Computed values

CaNi2P4 in Fddd, (010) surface, 6.9 Å film by r²SCAN -> density of states within about 0.2 eV of the Fermi level 0.373 states/eV per atom